{"formula": "Ag₃InAl₂Se₆", "sg": "No. 82", "xc": "r²SCAN+rVV10", "V/N [Å³ per atom]": 25}
{"formula": "B-tantalum(V) oxide", "case": "Al in an interstitial position", "xc": "r²SCAN with HSE06 band edges", "remark": "further charges may be stable", "ZPL position for hole capture by a center of charge +2 [eV]": 3.99, "dFC (hole capture, initial charge state +2) [eV]": 0.82, "⟨ħω⟩ (h⁺ capture, initial q = +2) [meV]": 83, "lower-bound estimate of the Huang–Rhys parameter S for hole trapping in charge state +2": 9.9, "classical NMP hole-capture barrier (initial charge state +2) [eV]": 3.06, "emission maximum assuming radiative hole capture by a center of charge +2 [eV]": 3.17}